Relaxed structures from a DFT study of these cases:
- an N vacancy with added H near the interface of pseudomorphic Al0.25Ga0.75N on GaN(0001)
- an N vacancy near the interface of pseudomorphic Al0.25Ga0.75N on GaN(0001)

They can include metastable forms and reference structures, such as a clean host or a free molecule. Learned potentials proposed many of the starting structures, and made any amorphous part.

A periodic cell (Al20Ga140HN159, charge +1, net moment 1 μB), relaxed in r2SCAN:
320
Lattice="12.7344 0 0 0 11.0283 0 0 0 25.7721" pbc="T T T"
N 3.179 1.84 0.67
N 6.363 1.841 0.714
N 9.547 1.84 0.668
N 12.731 1.842 0.715
N 1.586 4.596 0.715
N 4.772 4.596 0.714
N 7.953 4.596 0.713
N 11.14 4.596 0.714
N 3.179 7.356 0.715
N 6.363 7.354 0.668
N 9.547 7.356 0.713
N 12.73 7.354 0.669
N 1.589 10.11 0.715
N 4.769 10.11 0.715
N 7.957 10.11 0.713
N 11.137 10.11 0.713
Ga 1.593 0.924 1.339
Ga 4.766 0.924 1.338
Ga 7.96 0.924 1.337
Ga 11.133 0.924 1.337
Ga 3.179 3.672 1.339
Ga 6.362 3.678 1.349
Ga 9.546 3.672 1.337
Ga 1.582 6.438 1.338
Ga 4.776 6.438 1.338
Ga 7.949 6.438 1.336
Ga 11.143 6.438 1.338
Ga 6.363 9.186 1.337
Ga 9.546 9.193 1.348
Ga 12.73 9.187 1.338
Ga 12.73 3.678 1.35
Ga 3.179 9.192 1.351
N 1.586 0.924 3.297
N 4.765 0.924 3.296
N 7.953 0.924 3.293
N 11.134 0.924 3.294
N 3.175 3.677 3.296
N 6.357 3.68 3.301
N 9.543 3.678 3.294
N 12.726 3.68 3.304
N 1.583 6.437 3.295
N 4.769 6.438 3.295
N 7.948 6.439 3.292
N 11.137 6.439 3.295
N 3.175 9.194 3.304
N 6.359 9.192 3.294
N 9.544 9.196 3.3
N 12.727 9.193 3.295
Ga 3.176 1.842 3.934
Ga 6.359 1.841 3.927
Ga 9.543 1.84 3.929
Ga 12.727 1.841 3.929
Ga 1.585 4.6 3.929
Ga 4.765 4.599 3.929
Ga 7.949 4.6 3.924
Ga 11.133 4.6 3.927
Ga 3.175 7.355 3.929
Ga 6.358 7.356 3.93
Ga 9.541 7.357 3.924
Ga 12.728 7.357 3.93
Ga 1.584 10.114 3.93
Ga 4.768 10.114 3.929
Ga 7.95 10.114 3.927
Ga 11.136 10.114 3.928
N 3.172 1.844 5.893
N 6.356 1.843 5.885
N 9.541 1.84 5.886
N 12.724 1.844 5.89
N 1.58 4.601 5.89
N 4.761 4.601 5.888
N 7.944 4.602 5.881
N 11.129 4.603 5.888
N 3.171 7.357 5.889
N 6.354 7.358 5.886
N 9.537 7.362 5.881
N 12.727 7.36 5.887
N 1.582 10.117 5.891
N 4.764 10.115 5.887
N 7.947 10.116 5.885
N 11.134 10.117 5.888
Ga 1.58 0.925 6.523
Ga 4.765 0.923 6.519
Ga 7.947 0.924 6.516
Ga 11.133 0.925 6.519
Ga 3.171 3.682 6.521
Ga 6.353 3.681 6.515
Ga 9.532 3.68 6.505
Ga 12.722 3.683 6.514
Ga 1.581 6.438 6.52
Ga 4.763 6.439 6.518
Ga 7.947 6.44 6.512
Ga 11.13 6.447 6.505
Ga 3.173 9.195 6.52
Ga 6.356 9.196 6.517
Ga 9.54 9.2 6.515
Ga 12.724 9.198 6.519
N 1.576 0.929 8.488
N 4.763 0.924 8.478
N 7.946 0.927 8.474
N 11.135 0.93 8.484
N 3.163 3.683 8.486
N 6.347 3.681 8.476
N 9.523 3.679 8.461
N 12.713 3.688 8.485
N 1.578 6.435 8.484
N 4.76 6.439 8.478
N 7.944 6.442 8.47
N 11.127 6.457 8.462
N 3.171 9.195 8.483
N 6.355 9.197 8.475
N 9.54 9.206 8.477
N 12.723 9.2 8.479
Ga 3.175 1.842 9.11
Ga 6.355 1.843 9.107
Ga 9.536 1.844 9.101
Ga 12.722 1.85 9.11
Ga 1.574 4.601 9.109
Ga 4.759 4.603 9.108
Ga 7.937 4.606 9.098
Ga 11.103 4.618 9.057
Ga 3.171 7.356 9.112
Ga 6.353 7.36 9.104
Ga 9.531 7.367 9.099
Ga 12.722 7.362 9.102
Ga 1.58 10.116 9.11
Ga 4.766 10.114 9.109
Ga 7.944 10.119 9.107
Ga 11.133 10.119 9.111
N 11.061 4.644 11.013
N 3.178 1.84 11.069
N 6.358 1.84 11.067
N 9.544 1.844 11.062
N 12.726 1.872 11.105
N 1.556 4.588 11.103
N 4.75 4.601 11.068
N 7.93 4.609 11.057
N 3.164 7.346 11.076
N 6.35 7.359 11.061
N 9.526 7.375 11.059
N 12.725 7.359 11.064
N 1.58 10.12 11.072
N 4.767 10.112 11.069
N 7.944 10.121 11.066
N 11.141 10.127 11.076
Ga 12.633 3.735 11.613
Ga 1.594 0.926 11.704
Ga 4.772 0.918 11.706
Ga 7.951 0.926 11.703
Ga 11.134 0.935 11.708
Ga 3.173 3.67 11.703
Ga 6.347 3.68 11.687
Ga 9.507 3.681 11.679
Ga 1.573 6.435 11.708
Ga 4.766 6.437 11.704
Ga 7.941 6.445 11.696
Ga 11.116 6.47 11.68
Ga 3.176 9.191 11.69
Ga 6.359 9.193 11.704
Ga 9.538 9.21 11.688
Ga 12.728 9.196 11.705
N 9.519 3.637 13.642
N 6.374 3.669 13.637
N 11.155 6.489 13.643
N 3.191 9.165 13.641
N 9.554 9.212 13.639
N 1.663 0.897 13.667
N 4.76 0.925 13.668
N 8.005 0.94 13.665
N 11.152 0.97 13.678
N 3.227 3.621 13.666
N 1.546 6.4 13.678
N 4.808 6.444 13.668
N 7.924 6.457 13.66
N 0.007 9.145 13.669
N 6.372 9.154 13.666
H 0.533 3.358 14.021
Ga 11.067 4.643 14.205
Al 3.213 1.818 14.283
Ga 6.38 1.833 14.286
Al 9.559 1.843 14.275
Ga 4.811 4.594 14.291
Ga 7.941 4.606 14.284
Ga 3.195 7.34 14.292
Al 12.73 7.342 14.276
Al 6.366 7.356 14.272
Ga 9.528 7.378 14.284
Ga 1.612 10.068 14.293
Ga 4.783 10.099 14.287
Ga 7.957 10.117 14.287
Ga 11.149 10.101 14.289
Ga 0.071 1.699 14.366
Ga 1.738 4.601 14.364
N 3.194 1.831 16.172
N 9.561 1.833 16.162
N 6.377 1.87 16.239
N 4.818 4.572 16.244
N 7.94 4.575 16.235
N 11.204 4.56 16.164
N 0.008 7.346 16.163
N 6.372 7.348 16.164
N 3.189 7.379 16.242
N 9.557 7.383 16.235
N 1.631 10.081 16.245
N 4.75 10.084 16.241
N 7.996 10.088 16.24
N 11.118 10.087 16.239
N 0.013 1.851 16.273
N 1.584 4.575 16.271
Al 0.012 3.667 16.842
Al 6.381 3.67 16.849
Ga 9.564 3.663 16.832
Ga 11.157 6.429 16.832
Al 9.554 9.185 16.846
Ga 1.628 0.903 16.878
Ga 4.785 0.913 16.855
Ga 7.971 0.918 16.851
Ga 11.129 0.909 16.867
Ga 3.214 3.652 16.877
Ga 1.592 6.447 16.868
Ga 4.791 6.432 16.856
Ga 7.957 6.434 16.85
Ga 0.005 9.178 16.855
Al 3.194 9.182 16.852
Ga 6.374 9.178 16.852
N 0.004 3.673 18.725
N 6.375 3.672 18.735
N 3.189 9.185 18.738
N 9.557 9.186 18.732
N 1.634 0.931 18.817
N 4.75 0.933 18.806
N 7.999 0.936 18.802
N 11.114 0.933 18.809
N 3.192 3.632 18.816
N 9.563 3.637 18.785
N 1.564 6.449 18.811
N 4.814 6.448 18.806
N 7.931 6.449 18.8
N 11.181 6.442 18.785
N 0.004 9.147 18.804
N 6.373 9.149 18.803
Ga 0.005 1.841 19.417
Al 3.194 1.831 19.424
Ga 6.374 1.841 19.416
Al 9.555 1.837 19.41
Ga 1.591 4.587 19.417
Ga 4.792 4.59 19.421
Ga 7.962 4.589 19.41
Ga 11.154 4.588 19.414
Al 0.001 7.346 19.412
Al 6.373 7.35 19.413
Ga 3.191 7.355 19.421
Ga 9.556 7.353 19.409
Ga 1.603 10.096 19.422
Ga 4.776 10.101 19.418
Ga 7.97 10.102 19.414
Ga 11.14 10.099 19.419
N 3.188 1.835 21.305
N 9.554 1.839 21.295
N 0 7.349 21.296
N 6.37 7.35 21.298
N 0.003 1.875 21.367
N 6.37 1.874 21.368
N 1.561 4.573 21.368
N 4.812 4.574 21.371
N 7.931 4.573 21.363
N 11.179 4.574 21.364
N 3.186 7.387 21.371
N 9.555 7.387 21.362
N 1.626 10.086 21.372
N 4.745 10.087 21.37
N 7.995 10.089 21.366
N 11.112 10.088 21.369
Ga 1.6 0.92 21.979
Ga 4.773 0.92 21.98
Ga 7.969 0.921 21.976
Ga 11.137 0.922 21.976
Al 0.002 3.674 21.978
Ga 3.187 3.667 21.979
Al 6.371 3.674 21.977
Ga 9.553 3.667 21.977
Ga 1.586 6.435 21.977
Ga 4.785 6.436 21.979
Ga 7.956 6.435 21.974
Ga 11.15 6.435 21.977
Ga 0.001 9.179 21.979
Al 3.186 9.188 21.98
Ga 6.37 9.181 21.977
Al 9.552 9.187 21.975
N 1.625 0.939 23.931
N 4.74 0.939 23.932
N 7.994 0.939 23.929
N 11.107 0.939 23.929
N 3.183 3.636 23.931
N 9.55 3.636 23.929
N -0.001 3.676 23.867
N 6.367 3.676 23.866
N 1.556 6.453 23.93
N 4.809 6.453 23.931
N 7.924 6.453 23.928
N 11.176 6.452 23.929
N -0.001 9.149 23.931
N 6.367 9.15 23.93
N 3.183 9.19 23.869
N 9.55 9.189 23.865
Ga -0.001 1.842 24.535
Al 3.183 1.838 24.544
Ga 6.367 1.843 24.535
Al 9.55 1.838 24.543
Ga 1.587 4.593 24.536
Ga 4.779 4.593 24.535
Ga 7.954 4.593 24.534
Ga 11.145 4.593 24.535
Ga 3.182 7.356 24.535
Al 6.367 7.352 24.542
Ga 9.55 7.356 24.534
Al 12.733 7.352 24.544
Ga 1.595 10.107 24.536
Ga 4.771 10.107 24.536
Ga 7.962 10.107 24.534
Ga 11.137 10.107 24.534

A periodic cell (Al20Ga140HN159), relaxed in r2SCAN:
320
Lattice="12.7344 0 0 0 11.0283 0 0 0 25.7721" pbc="T T T"
N 3.178 1.84 0.666
N 6.361 1.842 0.71
N 9.545 1.84 0.663
N 12.729 1.843 0.709
N 1.584 4.596 0.71
N 4.77 4.597 0.71
N 7.951 4.596 0.709
N 11.138 4.597 0.709
N 3.177 7.357 0.711
N 6.361 7.355 0.664
N 9.545 7.357 0.708
N 12.729 7.355 0.665
N 1.588 10.111 0.712
N 4.767 10.111 0.713
N 7.955 10.111 0.708
N 11.136 10.111 0.708
Ga 1.591 0.925 1.338
Ga 4.763 0.925 1.338
Ga 7.958 0.925 1.335
Ga 11.132 0.925 1.334
Ga 3.177 3.672 1.337
Ga 6.36 3.679 1.347
Ga 9.544 3.673 1.334
Ga 12.728 3.679 1.347
Ga 1.58 6.439 1.336
Ga 4.773 6.439 1.336
Ga 7.947 6.439 1.333
Ga 11.141 6.439 1.335
Ga 6.361 9.187 1.336
Ga 9.545 9.194 1.345
Ga 12.728 9.188 1.337
Ga 3.176 9.193 1.35
N 1.582 0.927 3.293
N 4.76 0.926 3.294
N 7.948 0.926 3.289
N 11.131 0.926 3.289
N 3.17 3.679 3.292
N 6.352 3.682 3.298
N 9.538 3.679 3.289
N 12.723 3.682 3.298
N 1.579 6.439 3.291
N 4.764 6.44 3.292
N 7.944 6.441 3.288
N 11.133 6.442 3.29
N 3.171 9.196 3.302
N 6.355 9.194 3.291
N 9.54 9.199 3.296
N 12.724 9.196 3.292
Ga 3.17 1.845 3.939
Ga 6.354 1.843 3.929
Ga 9.54 1.842 3.93
Ga 12.723 1.843 3.93
Ga 1.58 4.602 3.93
Ga 4.759 4.601 3.932
Ga 7.945 4.602 3.924
Ga 11.129 4.602 3.926
Ga 3.17 7.357 3.933
Ga 6.354 7.359 3.931
Ga 9.538 7.36 3.924
Ga 12.725 7.36 3.932
Ga 1.579 10.118 3.935
Ga 4.763 10.116 3.931
Ga 7.946 10.116 3.928
Ga 11.133 10.118 3.93
N 3.164 1.849 5.895
N 6.349 1.846 5.883
N 9.537 1.842 5.882
N 12.719 1.849 5.885
N 1.573 4.604 5.885
N 4.751 4.603 5.888
N 7.936 4.606 5.876
N 11.123 4.606 5.88
N 3.164 7.36 5.889
N 6.347 7.362 5.884
N 9.531 7.367 5.876
N 12.723 7.364 5.884
N 1.576 10.123 5.892
N 4.758 10.118 5.887
N 7.941 10.119 5.882
N 11.129 10.123 5.886
Ga 1.57 0.933 6.536
Ga 4.757 0.928 6.525
Ga 7.942 0.928 6.52
Ga 11.131 0.932 6.53
Ga 3.159 3.688 6.535
Ga 6.345 3.685 6.518
Ga 9.527 3.683 6.507
Ga 12.715 3.686 6.521
Ga 1.574 6.437 6.53
Ga 4.756 6.442 6.523
Ga 7.941 6.444 6.514
Ga 11.124 6.45 6.507
Ga 3.166 9.199 6.526
Ga 6.35 9.2 6.521
Ga 9.536 9.204 6.519
Ga 12.719 9.201 6.524
N 1.562 0.94 8.496
N 4.754 0.928 8.48
N 7.939 0.931 8.473
N 11.134 0.94 8.489
N 3.146 3.69 8.494
N 6.336 3.686 8.473
N 9.512 3.682 8.452
N 12.701 3.695 8.473
N 1.569 6.432 8.489
N 4.752 6.444 8.478
N 7.937 6.448 8.466
N 11.12 6.464 8.453
N 3.162 9.198 8.485
N 6.348 9.202 8.475
N 9.535 9.213 8.475
N 12.717 9.205 8.479
Ga 3.164 1.849 9.12
Ga 6.348 1.848 9.112
Ga 9.533 1.85 9.106
Ga 4.746 4.606 9.114
Ga 7.931 4.609 9.099
Ga 11.098 4.621 9.071
Ga 3.159 7.356 9.12
Ga 6.346 7.363 9.108
Ga 9.528 7.371 9.1
Ga 12.715 7.364 9.108
Ga 1.57 10.125 9.118
Ga 4.758 10.118 9.115
Ga 7.939 10.124 9.111
Ga 11.129 10.129 9.119
Ga 12.712 1.879 9.155
Ga 1.544 4.596 9.153
N 11.034 4.66 10.983
N 3.171 1.844 11.075
N 6.351 1.843 11.069
N 9.539 1.847 11.06
N 12.716 1.908 11.13
N 1.52 4.58 11.126
N 4.739 4.604 11.069
N 7.913 4.614 11.051
N 3.156 7.348 11.079
N 6.343 7.363 11.061
N 9.515 7.388 11.053
N 12.72 7.364 11.062
N 1.574 10.126 11.073
N 4.761 10.115 11.072
N 7.938 10.127 11.067
N 11.137 10.135 11.079
Ga 1.573 0.94 11.71
Ga 4.763 0.924 11.71
Ga 7.95 0.933 11.706
Ga 11.142 0.951 11.715
Ga 3.149 3.681 11.708
Ga 6.339 3.685 11.691
Ga 9.502 3.692 11.676
Ga 1.562 6.421 11.716
Ga 4.759 6.439 11.707
Ga 7.937 6.448 11.695
Ga 11.104 6.47 11.677
Ga 3.167 9.193 11.694
Ga 6.355 9.197 11.706
Ga 9.535 9.216 11.693
Ga 12.723 9.197 11.708
Ga 12.558 3.782 11.851
N 9.519 3.638 13.634
N 6.386 3.672 13.638
N 11.151 6.491 13.635
N 3.198 9.156 13.643
N 9.554 9.209 13.642
N 1.676 0.868 13.667
N 4.762 0.925 13.672
N 8.008 0.937 13.666
N 11.161 0.967 13.688
N 3.256 3.626 13.666
N 1.553 6.394 13.688
N 4.814 6.445 13.67
N 7.924 6.459 13.656
N 0.01 9.139 13.671
N 6.374 9.155 13.667
Ga 11.228 4.552 14.047
Al 3.208 1.822 14.28
Ga 6.385 1.837 14.281
Al 9.567 1.854 14.265
H 0.819 3.191 14.29
Ga 4.826 4.593 14.288
Ga 7.973 4.603 14.274
Ga 3.196 7.332 14.292
Al 12.723 7.329 14.267
Al 6.373 7.354 14.269
Ga 9.546 7.358 14.274
Ga 1.616 10.056 14.291
Ga 4.784 10.099 14.286
Ga 7.963 10.115 14.285
Ga 11.151 10.099 14.287
Ga 0.089 1.692 14.383
Ga 1.748 4.586 14.379
N 11.236 4.542 16.117
N 3.196 1.83 16.175
N 9.566 1.827 16.158
N 6.382 1.868 16.239
N 4.832 4.57 16.246
N 7.952 4.572 16.232
N 0.016 7.343 16.16
N 6.378 7.346 16.164
N 3.199 7.379 16.246
N 9.564 7.374 16.231
N 1.637 10.071 16.249
N 4.755 10.084 16.243
N 8.001 10.084 16.242
N 11.12 10.077 16.241
N 0.011 1.823 16.303
N 1.607 4.588 16.299
Ga 4.788 0.914 16.848
Ga 7.979 0.918 16.843
Al 0.024 3.659 16.826
Al 6.396 3.669 16.842
Ga 9.599 3.671 16.793
Ga 7.967 6.428 16.839
Ga 11.167 6.395 16.793
Ga 0.006 9.169 16.848
Al 3.2 9.179 16.849
Ga 6.38 9.176 16.847
Al 9.56 9.174 16.838
Ga 1.631 0.893 16.879
Ga 11.129 0.899 16.867
Ga 3.225 3.653 16.877
Ga 1.599 6.449 16.869
Ga 4.799 6.429 16.852
N 0.012 3.667 18.721
N 6.383 3.669 18.733
N 3.195 9.182 18.739
N 9.56 9.18 18.73
N 1.642 0.925 18.823
N 4.755 0.931 18.805
N 8.004 0.933 18.8
N 11.114 0.926 18.815
N 3.203 3.627 18.822
N 9.573 3.634 18.768
N 4.819 6.446 18.807
N 7.935 6.446 18.796
N 11.187 6.434 18.768
N 1.57 6.451 18.817
N 0.007 9.143 18.804
N 6.377 9.146 18.803
Ga 0.009 1.837 19.406
Al 3.2 1.828 19.422
Ga 6.38 1.839 19.409
Al 9.56 1.839 19.399
Ga 1.596 4.584 19.407
Ga 4.801 4.587 19.416
Ga 7.975 4.584 19.394
Ga 11.161 4.583 19.398
Al 0.002 7.341 19.401
Al 6.38 7.346 19.407
Ga 9.566 7.345 19.393
Ga 3.197 7.353 19.418
Ga 1.606 10.091 19.418
Ga 4.781 10.099 19.412
Ga 7.976 10.1 19.405
Ga 11.143 10.094 19.413
N 3.191 1.832 21.306
N 9.555 1.838 21.29
N 0.001 7.346 21.291
N 6.374 7.348 21.295
N 0.006 1.872 21.363
N 6.373 1.872 21.365
N 1.565 4.571 21.364
N 4.817 4.573 21.37
N 7.935 4.571 21.355
N 11.182 4.572 21.357
N 3.19 7.386 21.372
N 9.559 7.384 21.355
N 1.629 10.083 21.372
N 4.748 10.086 21.368
N 7.998 10.087 21.363
N 11.114 10.085 21.367
Ga 1.602 0.918 21.973
Ga 4.777 0.918 21.976
Ga 7.972 0.92 21.968
Ga 11.139 0.92 21.966
Al 0.005 3.672 21.969
Ga 3.19 3.666 21.973
Al 6.376 3.673 21.97
Ga 9.557 3.666 21.968
Ga 1.588 6.433 21.969
Ga 4.789 6.434 21.974
Ga 7.96 6.432 21.964
Ga 11.152 6.431 21.968
Ga 0.002 9.176 21.972
Al 3.189 9.186 21.976
Ga 6.373 9.179 21.971
Al 9.555 9.184 21.968
N 1.626 0.938 23.928
N 4.741 0.938 23.93
N 7.994 0.938 23.924
N 11.107 0.938 23.923
N 3.184 3.635 23.928
N 9.551 3.636 23.924
N -0.001 3.675 23.861
N 6.369 3.675 23.862
N 1.556 6.452 23.925
N 4.81 6.453 23.928
N 7.924 6.452 23.922
N 11.177 6.452 23.924
N -0.001 9.148 23.927
N 6.367 9.149 23.926
N 3.184 9.19 23.867
N 9.55 9.188 23.86
Ga -0.001 1.842 24.529
Al 3.183 1.838 24.54
Ga 6.368 1.842 24.53
Al 9.55 1.838 24.537
Ga 1.587 4.592 24.53
Ga 4.779 4.592 24.53
Ga 7.955 4.593 24.529
Ga 11.146 4.592 24.529
Ga 3.182 7.356 24.531
Al 6.367 7.352 24.538
Ga 9.55 7.355 24.528
Al 12.733 7.351 24.539
Ga 1.594 10.106 24.532
Ga 4.771 10.106 24.533
Ga 7.963 10.106 24.529
Ga 11.137 10.106 24.528

A periodic cell (Al20Ga140HN159, charge +2), relaxed in r2SCAN:
320
Lattice="12.7344 0 0 0 11.0283 0 0 0 25.7721" pbc="T T T"
N -0.001 1.841 0.719
N 3.182 1.84 0.672
N 6.365 1.841 0.715
N 9.55 1.839 0.673
N 1.589 4.595 0.719
N 4.775 4.595 0.716
N 7.956 4.595 0.717
N 11.143 4.595 0.719
N -0.001 7.353 0.673
N 3.182 7.355 0.716
N 6.365 7.353 0.67
N 9.55 7.355 0.718
N 1.592 10.11 0.717
N 4.772 10.11 0.715
N 7.959 10.109 0.716
N 11.14 10.109 0.719
Ga 1.596 0.923 1.34
Ga 4.769 0.923 1.337
Ga 7.963 0.923 1.337
Ga 11.136 0.923 1.34
Ga 3.183 3.671 1.34
Ga 6.366 3.677 1.349
Ga 9.55 3.671 1.339
Ga 1.586 6.437 1.34
Ga 4.779 6.437 1.337
Ga 7.952 6.437 1.337
Ga 11.146 6.437 1.34
Ga -0.001 9.185 1.339
Ga 3.183 9.191 1.349
Ga 6.366 9.185 1.337
Ga -0.001 3.677 1.353
Ga 9.549 9.191 1.35
N 1.595 0.921 3.299
N 4.775 0.92 3.295
N 7.963 0.921 3.295
N 11.143 0.921 3.299
N 0.002 3.677 3.308
N 3.185 3.675 3.299
N 6.369 3.677 3.303
N 9.554 3.675 3.298
N 1.591 6.435 3.299
N 4.779 6.435 3.296
N 7.959 6.436 3.295
N 11.146 6.435 3.299
N 0.002 9.189 3.298
N 3.185 9.191 3.303
N 6.369 9.189 3.294
N 9.553 9.191 3.304
Ga 0.002 1.838 3.927
Ga 3.187 1.838 3.928
Ga 6.37 1.837 3.923
Ga 9.552 1.839 3.928
Ga 1.596 4.597 3.927
Ga 4.778 4.597 3.924
Ga 7.962 4.597 3.923
Ga 11.144 4.597 3.927
Ga 0.002 7.354 3.929
Ga 3.186 7.353 3.924
Ga 6.369 7.354 3.927
Ga 9.552 7.353 3.925
Ga 1.593 10.109 3.925
Ga 4.779 10.11 3.924
Ga 7.96 10.111 3.924
Ga 11.145 10.11 3.925
N 0.005 1.84 5.895
N 3.19 1.837 5.89
N 6.373 1.837 5.883
N 9.556 1.839 5.89
N 1.598 4.596 5.895
N 4.783 4.597 5.887
N 7.966 4.597 5.885
N 11.149 4.597 5.895
N 0.005 7.354 5.892
N 3.188 7.353 5.886
N 6.372 7.353 5.886
N 9.555 7.354 5.887
N 1.597 10.109 5.888
N 4.78 10.108 5.885
N 7.963 10.11 5.885
N 11.147 10.111 5.889
Ga 1.599 0.916 6.507
Ga 4.785 0.916 6.507
Ga 7.963 0.918 6.51
Ga 11.145 0.918 6.509
Ga 0.006 3.678 6.51
Ga 3.195 3.675 6.506
Ga 6.376 3.675 6.506
Ga 9.554 3.676 6.508
Ga 1.598 6.439 6.509
Ga 4.781 6.436 6.509
Ga 7.963 6.435 6.51
Ga 11.145 6.439 6.509
Ga 0.004 9.193 6.513
Ga 3.19 9.19 6.512
Ga 6.372 9.191 6.511
Ga 9.553 9.192 6.511
N 1.6 0.916 8.477
N 4.788 0.914 8.47
N 7.968 0.919 8.474
N 11.149 0.92 8.48
N 0.011 3.679 8.501
N 3.201 3.674 8.478
N 6.383 3.673 8.471
N 9.56 3.676 8.477
N 1.598 6.438 8.48
N 4.781 6.438 8.472
N 7.965 6.435 8.473
N 11.147 6.439 8.479
N 0.006 9.193 8.479
N 3.19 9.188 8.48
N 6.375 9.191 8.473
N 9.556 9.193 8.478
Ga 0.009 1.823 9.074
Ga 3.201 1.827 9.084
Ga 6.377 1.834 9.097
Ga 9.554 1.837 9.097
Ga 1.622 4.605 9.068
Ga 4.8 4.602 9.083
Ga 7.968 4.6 9.095
Ga 11.137 4.608 9.074
Ga 0.004 7.358 9.098
Ga 3.194 7.353 9.104
Ga 6.374 7.355 9.098
Ga 9.55 7.357 9.099
Ga 1.6 10.104 9.1
Ga 4.786 10.105 9.1
Ga 7.962 10.111 9.1
Ga 11.146 10.108 9.1
N 3.202 1.824 11.048
N 4.808 4.601 11.045
N 0.013 1.837 11.087
N 6.379 1.832 11.062
N 9.561 1.842 11.063
N 1.631 4.598 11.083
N 7.984 4.601 11.061
N 11.153 4.608 11.083
N 3.183 7.34 11.076
N 0.003 7.358 11.064
N 6.373 7.351 11.059
N 9.554 7.355 11.067
N 1.598 10.113 11.069
N 4.782 10.1 11.065
N 7.961 10.112 11.064
N 11.15 10.12 11.068
Ga 0.022 3.688 11.475
Ga 3.243 3.656 11.628
Ga 1.62 0.914 11.687
Ga 4.795 0.903 11.693
Ga 7.967 0.916 11.698
Ga 11.138 0.921 11.693
Ga 6.395 3.67 11.673
Ga 9.553 3.67 11.689
Ga 1.587 6.447 11.703
Ga 4.787 6.433 11.692
Ga 7.96 6.437 11.697
Ga 11.143 6.46 11.694
Ga 0.004 9.201 11.69
Ga 3.192 9.183 11.689
Ga 6.375 9.185 11.697
Ga 9.551 9.197 11.683
N 3.393 3.544 13.589
N 6.431 3.656 13.625
N 3.176 9.16 13.643
N 9.551 9.206 13.636
N 4.766 0.907 13.658
N 8.01 0.937 13.662
N 1.637 0.951 13.659
N 11.129 0.969 13.664
N 9.58 3.641 13.658
N 1.495 6.437 13.672
N 4.803 6.439 13.66
N 7.927 6.451 13.663
N 11.159 6.479 13.666
N 6.373 9.148 13.66
N 12.727 9.192 13.657
H 2.72 4.202 13.97
Al 3.227 1.779 14.286
Ga 6.385 1.822 14.284
Al 9.551 1.841 14.285
Ga 4.906 4.607 14.29
Ga 7.971 4.604 14.291
Ga 11.024 4.671 14.334
Ga 3.171 7.312 14.298
Al 6.364 7.357 14.271
Ga 9.516 7.383 14.296
Al 12.699 7.423 14.277
Ga 1.606 10.085 14.292
Ga 4.782 10.081 14.286
Ga 7.952 10.114 14.287
Ga 11.128 10.112 14.294
Ga 0.02 1.692 14.356
Ga 0.906 4.72 14.364
N 3.175 1.837 16.158
N 9.543 1.842 16.169
N 6.361 1.873 16.234
N 1.492 4.576 16.206
N 4.798 4.576 16.226
N 7.92 4.578 16.238
N 3.168 7.379 16.239
N 6.357 7.35 16.161
N 9.538 7.394 16.241
N 12.717 7.364 16.16
N 1.615 10.096 16.237
N 4.735 10.088 16.237
N 7.981 10.093 16.238
N 11.101 10.099 16.239
N 12.724 1.875 16.25
N 11.156 4.583 16.255
Ga 3.165 3.673 16.818
Al 3.179 9.187 16.849
Ga 1.611 0.915 16.875
Ga 4.771 0.917 16.857
Ga 7.952 0.919 16.859
Ga 11.105 0.916 16.877
Al 6.359 3.67 16.854
Ga 9.518 3.66 16.878
Al 12.7 3.663 16.895
Ga 4.775 6.438 16.856
Ga 7.939 6.44 16.861
Ga 1.57 6.454 16.86
Ga 11.133 6.464 16.875
Ga 6.359 9.181 16.856
Al 9.536 9.196 16.856
Ga 12.725 9.196 16.866
N 6.356 3.676 18.733
N 3.173 9.189 18.732
N 9.543 9.192 18.737
N 1.614 0.94 18.807
N 4.732 0.94 18.8
N 7.984 0.94 18.805
N 11.1 0.939 18.812
N 3.162 3.645 18.77
N 9.539 3.639 18.813
N 12.716 3.672 18.754
N 1.545 6.45 18.798
N 4.798 6.452 18.799
N 7.916 6.453 18.805
N 11.165 6.454 18.81
N 6.358 9.153 18.803
N 12.725 9.154 18.807
Al 3.176 1.845 19.411
Ga 6.358 1.845 19.422
Al 9.538 1.838 19.428
Ga 12.724 1.84 19.438
Ga 1.576 4.593 19.424
Ga 4.767 4.592 19.412
Ga 7.937 4.595 19.427
Ga 11.132 4.596 19.437
Ga 3.175 7.359 19.42
Al 6.357 7.354 19.418
Ga 9.536 7.363 19.427
Al 12.725 7.355 19.424
Ga 1.592 10.103 19.426
Ga 4.76 10.106 19.419
Ga 7.954 10.107 19.423
Ga 11.126 10.103 19.43
N 3.176 1.843 21.292
N 9.544 1.839 21.305
N 6.359 7.353 21.299
N 12.728 7.354 21.302
N 6.36 1.877 21.368
N 12.727 1.876 21.377
N 1.551 4.577 21.368
N 4.797 4.575 21.361
N 7.917 4.577 21.372
N 11.166 4.579 21.377
N 3.175 7.39 21.366
N 9.543 7.392 21.373
N 1.618 10.092 21.371
N 4.734 10.092 21.367
N 7.984 10.091 21.37
N 11.103 10.091 21.374
Ga 1.595 0.925 21.984
Ga 4.76 0.925 21.979
Ga 7.957 0.923 21.985
Ga 11.127 0.923 21.989
Ga 3.176 3.67 21.983
Al 6.357 3.677 21.98
Ga 9.541 3.669 21.988
Al 12.727 3.678 21.986
Ga 1.578 6.438 21.984
Ga 4.774 6.437 21.979
Ga 7.943 6.439 21.984
Ga 11.142 6.441 21.988
Al 3.178 9.191 21.981
Ga 6.359 9.183 21.981
Al 9.543 9.192 21.985
Ga 12.728 9.184 21.986
N 1.623 0.941 23.933
N 4.735 0.941 23.93
N 7.989 0.941 23.934
N 11.104 0.94 23.937
N 3.178 3.637 23.932
N 9.546 3.637 23.936
N 6.361 3.678 23.868
N 12.73 3.678 23.872
N 1.552 6.454 23.933
N 4.805 6.454 23.93
N 7.92 6.454 23.933
N 11.173 6.455 23.936
N 3.179 9.191 23.869
N 6.362 9.151 23.931
N 9.546 9.192 23.872
N 12.73 9.151 23.935
Al 3.18 1.839 24.547
Ga 6.362 1.844 24.537
Al 9.546 1.839 24.549
Ga 12.731 1.844 24.541
Ga 1.584 4.594 24.541
Ga 4.775 4.594 24.538
Ga 7.949 4.594 24.539
Ga 11.142 4.594 24.541
Ga 3.18 7.357 24.538
Al 6.362 7.353 24.545
Ga 9.546 7.358 24.54
Al 12.731 7.353 24.549
Ga 1.593 10.108 24.539
Ga 4.767 10.108 24.537
Ga 7.958 10.108 24.538
Ga 11.134 10.107 24.541
